DFT results

| crystal | space group | system | method | remark | result |
|---|---|---|---|---|---|
| LaPd2Si2 | #139 | - | r²SCAN + SOC + Boltzmann transport | the same calculation in r2SCAN missed its lab check | phonon-limited resistivity at 373 K (along a) 33.1 μΩ cm; phonon-limited resistivity at 373 K (along c) 14.0 μΩ cm; phonon-limited resistivity at 373 K (averaged over directions) 22.8 μΩ cm |
| interface-adjacent O vacancy for o-Hf0.5Zr0.5O2(100) on a-SiO2 | - | 0.6 Å into the amorphous SiO2 from interface 1, total charge 0, reaction: among the atoms of the O vacancy + H2, a step that breaks Zr-H, Hf-H and Si-H and forms Zr-H, Hf-H and Si-H | r2SCAN | one path at one site in one model; a more direct path may be much lower; not checked against measurements | forward barrier 1.74 eV; reverse barrier 1.74 eV |
| gas-phase dissociation WO2Me2 → W(O)Me2 + O | - | - | r²SCAN-D4//ωB97X-D3(BJ) | not checked against measurements; a ground state's spin is unsure | bond dissociation energy at 0 K 7.93 eV |
| gaseous ZnH(OiPr) | - | name: hydrido(isopropoxo)zinc | ωB97M-V without VV10//ωB97X-D3(BJ) | not checked against measurements | mean static electronic polarizability 10.1 Å³ |
| reaction Co(iPr-amd)* + H* → Co* + HiPr-amd* on Al/Co-terminated CoAl(110) | - | HiPr-amd: N,N'-diisopropylacetamidine, iPr-amd: N,N'-diisopropylacetamidinate | rev-vdW-DF2 | this method missed its lab check; the program warned about an electronic state; the saddle is only one stage's, and another may be higher; DFT didn't follow the whole path | activation barrier from the separately adsorbed reactants 1.54 eV |
| a-InGaZnO4 cooled at a rate of 3 × 10¹² K/s | - | Ga atom (bonded to 4 O; 2.80 Å from the defect) at interstitial H (charge -1; as H on metal; nearest metals Zn at 1.6 Å, Zn at 1.8 Å, Ga at 2.8 Å, Ga at 3.0 Å and In at 3.1 Å) | LAK on r²SCAN geometries | such values missed their lab check; a learned potential made the glass; usually not the lowest form at this charge | quadrupole coupling C_Q of ⁷¹Ga 27.0 MHz |
| Al | #225 | brittle cleavage along a (111) sheet of Sb solutes occupying Al lattice sites, Sb areal density 3.63 nm⁻², i.e. 1 per 4 in-plane primitive cells, uncharged cell, interlayer spacing 2.30 Å at the cut | PBEsol on rescaled r²SCAN geometries | the same calculation in r2SCAN missed its lab check | change in the relaxed work of separation per Sb atom (its segregation energy from the crystal to the new surface, negative if it embrittles) -1.11 eV; relative change in the relaxed work of separation (from the pure crystal's) -32.6 % |
| 5-atom Cu nucleus on a Pt(111) substrate | - | lowest-energy structure lying parallel to the surface | r²SCAN+rVV10 | the program warned about an electronic state | shortest Cu-Cu distance within the cluster 2.48 Å; shortest distance to a surface Pt atom 2.47 Å; net Bader charge on the cluster 1.17 e; net Hirshfeld spin moment on the cluster 0.0 μB; adhesion energy against the free cluster frozen in this shape (positive if bound) 11.18 eV |
| SiI3N(CH3)2 adsorbed on Si-terminated C54-TiSi2(111) | - | - | rev-vdW-DF2 | this method missed its lab check | adsorption energy (negative if bound) -0.92 eV; formation energy (against CH4(g), NH3(g), SiH4(g), HI(g) and H2(g)) -1.58 eV |
| zinc-blende BAs | - | Fe(i), 1×10^20 uncharged defects per cm³, each with 2 unpaired electrons | HSE06 (partly with r²SCAN force constants) + T-matrix and Boltzmann transport | the same calculation in r2SCAN missed its lab check; leaves out scattering by the defect's spin or reorientation; from a small supercell, whose images affect the defect strongly | mean phonon-defect scattering rate from the force-constant change alone (1.5 THz) 0.13 ns⁻¹; mean phonon-defect scattering rate from the force-constant change alone (2 THz) 0.45 ns⁻¹; mean phonon-defect scattering rate from the force-constant change alone (3 THz) 3.2 ns⁻¹; mean phonon-defect scattering rate from the force-constant change alone (4 THz) 22 ns⁻¹; mean phonon-defect scattering rate from the force-constant change alone (6 THz) 69 ns⁻¹; mean phonon-defect scattering rate from the force-constant change alone (8 THz) 68 ns⁻¹ |
| amorphous indium-zinc oxide (1:3 In:Zn) | - | In atom (bonded to 5 O; to 6 O without the defect; 2.32 Å from the defect) at an O vacancy holding one H (charge +1; as H on metal; the missing O was bonded to 1 In and 3 Zn; nearest metals Zn at 1.9 Å, Zn at 2.0 Å, In at 2.3 Å, Zn at 2.4 Å and Zn at 3.1 Å) | LAK on r²SCAN geometries | such values missed their lab check, which had only other elements; a learned potential made the glass | quadrupole coupling C_Q of ¹¹⁵In 201 MHz |
| Mo atom dissolved interstitially in amorphous TaN | - | relaxed from the largest voids, site-averaged | RPBE on r²SCAN geometries | not checked against measurements; a learned potential made the glass; the glass settled further at some sites | solution energy (against bulk Mo) 0.99 eV |
| wurtzite GaN with 8.33% Mg and 4.17% Nb on the cation sublattice | - | zero external stress, random alloy modelled by one Ga42Mg4Nb2N48 SQS, no domain walls | r²SCAN+rVV10 | - | clamped-ion piezoelectric constant e33 -0.86 C/m²; internal-strain part of the piezoelectric constant e33 1.80 C/m²; clamped-ion elastic constant C33 436 GPa |
| non-crystalline HfO2 with 6.7 surface OH groups per square nanometer | - | reaction O-H* + HfCp(NMe2)3 → O-Hf(C5H5)(NMe2)2* + HNMe2 (HfCp(NMe2)3 = (cyclopentadienyl)tris(dimethylamido)hafnium) at a full inhibitor layer of pyrrole (bound by pyrrole + OH* → C4H4N* + H2O; 3.3 per nm²), less one molecule per cell,, surface cell area 1.19 nm², p = 10 Pa | transition-state theory on rev-vdW-DF2//r²SCAN+rVV10 | not checked against measurements; an unconfirmed saddle; one patch of a glass that a learned potential made; with estimated vibrations | log10 of the rate constant of the reaction from the adsorbed state in s⁻¹ (250 °C) -4.7 |
| a free-standing (-111) film of 2 cation layers cut from monoclinic (P21/c) ZrO2 | - | with 4 × (O replaced by 2 F) on each face per 44 Å² cell | one-shot HSE06 on r²SCAN+rVV10 orbitals and geometries | not checked against measurements; it may have no barrier to the lower form; only metastable; the k-mesh can miss a band edge | ionisation energy (face with the higher vacuum level) 10.52 eV; ionisation energy (face with the lower vacuum level) 10.46 eV; electron affinity (face with the higher vacuum level) 4.20 eV; electron affinity (face with the lower vacuum level) 4.14 eV; calculated band gap (counting any surface states) 6.3 eV |
| amorphous Si3N4 with 4.3×10¹⁴ cm⁻² NH2 and 4.3×10¹⁴ cm⁻² NH | - | reaction PhCOOH → C7H5O2* + H* (by O-H scission, opening one of the surface's Si-N bonds; PhCOOH = benzoic acid), surface cell area 1.16 nm², p = 10 Pa | transition-state theory on ωB97M-V//r²SCAN+rVV10 | r2SCAN+rVV10 missed its lab check on sticking probabilities; its edge-sharing tetrahedra may be unusually reactive; one patch of a glass that a learned potential made; the product can fall back, so it assumes a further step that takes 1 s; the saddle covers only part of the step; the slab has a lower form; with estimated vibrations | log10 of the net rate per site in s⁻¹, ignoring competing reactions (150 °C) 1.7; log10 of the net rate per site in s⁻¹, ignoring competing reactions (250 °C) -1.3; log10 of the net rate per site in s⁻¹, ignoring competing reactions (350 °C) -3.4; log10 of the net rate per site in s⁻¹, ignoring competing reactions (450 °C) -4.9 |
| charge-compensated Mn-doped tetragonal HfO2 (P42/nmc) with Mn on 3.12% of cation sites and vacancies on 1.56% of O sites | - | zero pressure, one Hf31MnO63 SQS | LDA | the same calculation in r2SCAN+rVV10 missed its lab check | energy relative to the polar Pca21 phase 52.0 meV per formula unit |
| electron-induced heterolytic cleavage AsClBr → AsBr⁺ + Cl⁻ in the gas phase | - | - | CCSD(T)//ωB97X-D3(BJ) | not checked against measurements | thermochemical threshold energy at 0 K 8.25 eV |
| the aqueous oxidation of the Si-Si bond of Si(SiH3)(CH3)(OH)-SiH3 (a cluster model of silicon with carbon) by peracetic acid | - | 3 further explicit waters, etchant at 1 mol/L, multistep oxidation | ωB97M-V/SMD//B3LYP-D4 | this method missed its lab check | gas-phase electronic part of the Gibbs energy barrier at 25 °C 26.6 kJ/mol; continuum solvation part of the Gibbs energy barrier at 25 °C 13.0 kJ/mol; zero-point part of the Gibbs energy barrier at 25 °C 3.8 kJ/mol; thermal enthalpy part of the Gibbs energy barrier at 25 °C -2.5 kJ/mol; entropic (-TΔS) part of the Gibbs energy barrier at 25 °C 60.1 kJ/mol |
| amorphous phase of In-Ga-Zn-O with 2:1:1 cation stoichiometry | - | O atom (bonded to 2 In, 1 Ga and 1 Zn at 1.90 to 2.28 Å), non-defective cell, melt-quench realization 3 | HSE06 on r²SCAN geometries | such values missed their lab check; a learned potential made the glass | quadrupole coupling C_Q of ¹⁷O 1.89 MHz |
| CoSi2 | #225 | freestanding 0.75-nm-thick (110)-oriented thin film, 4-atomic-layer slab, ordered F adsorption on the top side at a coverage of 5 × 10¹⁴ atoms/cm², conduction along [001] at 300 K | r2SCAN | not checked against measurements | ballistic conductance per width (Fermi level shifted by -0.2 eV) 3.34 G₀/nm; ballistic conductance per width (Fermi level shifted by -0.1 eV) 3.40 G₀/nm; ballistic conductance per width (Fermi level shifted by +0.1 eV) 3.16 G₀/nm; ballistic conductance per width (Fermi level shifted by +0.2 eV) 2.98 G₀/nm |
| AlN | - | P(Al), off-centre P configuration, q = -2, n_def = 1 × 10^20 cm^-3, phonon–electron scattering omitted, directional avg. | PBEsol (partly with r²SCAN force constants) + T-matrix and Boltzmann transport | the same calculation in r2SCAN missed its lab check on dopants that give free carriers; the defect's scattering is probably a little low | lattice thermal conductivity at 300 K (with only the defect's force-constant change) 84.7 W/(m K) |
| gaseous dmp⁻ | - | singlet, anion of: 3-dimethylaminopropyl radical | ωB97X-D3(BJ) | - | least positive Hirshfeld charge on one CH2 group -0.66 e; most positive Hirshfeld charge on one CH2 group -0.02 e; Hirshfeld charge on the N atom -0.20 e; Hirshfeld charge on each CH3 group 0.01 e |
| Br + Cd system (two neutral atoms in free space) | - | lowest-lying state found, central collision (b = 0), energy in the centre-of-mass frame | scalar-relativistic MP2 | not checked against measurements | distance of closest approach (at 1000 eV) 0.662 Å; distance of closest approach (at 3000 eV) 0.4694 Å |
| substitutional Y on the Al site at the 180° domain wall lying in the (21-30) plane of wurtzite AlN | - | IDB* inversion boundary, one kink per 2½ unit cells, kink-migration step, biaxial strain of +2% ⊥ P, defect charge q = 0, one defect per 82 Å² of boundary | PBEsol on r²SCAN+rVV10 geometries | not checked against measurements | barrier for the wall to step through the defect (easier direction) 0.560 eV; barrier for the wall to step through the defect (harder direction) 0.581 eV; highest overall climb for the wall to pass the defect (easier direction) 0.910 eV; highest overall climb for the wall to pass the defect (harder direction) 0.973 eV; barrier for the same area of wall without the defect 0.752 eV |
| Ru in place of Al at the RuAl(110) / TiN(111) (N-terminated) coincidence interface | - | single antisite per 1.64 nm², domain-matched 13:21 in surface cells, rotated 11.3°, residual strain of 1.7% and -1.2% in the TiN | r2SCAN | this method missed its lab check; an idealized interface, with no sites tried inside the TiN; the host has moments that may be an artifact | Rice-Wang change in the work of separation per antisite atom (negative if embrittling) (antisite atom on the RuAl fracture surface) 0.03 eV; change in the work of separation per area (antisite atom on the RuAl fracture surface) 0.00 J/m² |
| amorphous MoO3 with 4.1 OH per nm² (a model of molybdenum's native oxide) | - | HfCl4 adsorbed on a full inhibitor layer of acetic acid (bound by AcOH + OH* → C2H3O2* + H2O; 4.1 per nm²), 1.46 nm² cell | rev-vdW-DF2//r²SCAN+rVV10 | not checked against measurements; a structure isn't fully relaxed; includes a rearrangement of the surface; one patch of a glass that a learned potential made; the reference layer relaxed to a lower form | molecular adsorption energy (negative if bound) -1.02 eV |
| Ta(NH2)Cl* → TaCl* + NH2* on the N-terminated ε-TaN(10-11) surface | - | - | rev-vdW-DF2 | this method missed its lab check | activation barrier from the adsorbed reactant 0.69 eV |
| aqueous cleavage of the Sn-O bond of Sn(CH3)(OH)2-OSn(OH)2CH3 (a cluster model of a tin-oxo resist) by water | - | microsolvated by 3 additional waters, hydrolysis in pure water | r²SCAN-D4/SMD//B3LYP-D4 | this method missed its lab check; the change with temperature is unreliable; the metal has fewer neighbors than in many solids, so may react far more easily than its film; the metal may hold too few waters; ωB97M-V's barriers on metals are below measured ones; forms with a further bridge, which can be much lower, were left out | log10 of the Eyring rate per bond in s⁻¹ (80 °C, in pure water) 9.5; log10 of the Eyring rate per bond in s⁻¹ (160 °C, in pure water) 8.4 |
| YRh3B2 | #191 | crystal structure from r2SCAN | r²SCAN + Boltzmann transport with a constant mean free path | not checked against measurements | transverse orbital magnetoresistance Δρ/ρ (averaged over three axes, with field times mean free path at 100 T nm) 1.3 %; transverse orbital magnetoresistance Δρ/ρ (averaged over three axes, with field times mean free path at 1000 T nm) 46 %; longitudinal orbital magnetoresistance Δρ/ρ (averaged over three axes, with field times mean free path at 100 T nm) 0.55 %; longitudinal orbital magnetoresistance Δρ/ρ (averaged over three axes, with field times mean free path at 1000 T nm) 14 % |
| gaseous RuH(PF3)2 | - | name: hydridobis(trifluorophosphine)ruthenium | ωB97X-D3(BJ) | - | Hirshfeld charge on the Ru atom 0.17 e; Hirshfeld charge on the H atom -0.07 e; Hirshfeld charge on each trifluorophosphine ligand -0.05 e; Hirshfeld spin population on the Ru atom 0.72; Hirshfeld spin population on the H atom 0.00; Hirshfeld spin population on each trifluorophosphine ligand 0.14 |
| adsorbate-free monoclinic WO3(001) surface | - | ordered monolayer of the amine C12H27N (R-NH2 → RNH2*, R = dodecyl), 2-molecule cell, 3.69 molecules/nm² | rev-vdW-DF2 | this kind of calculation missed its lab check | monolayer thickness (from the uncoated surface's top atom to the molecules', not counting H) 9.8 Å |